Computed values

| crystal | space group | system | method | work function [eV] |
|---|---|---|---|---|
| Y$_{2}$FeC$_{2}$ | C2/m | (001) facet, d$_{slab}$ = 22.5 Å | GGA-PBEsol | 2.45 |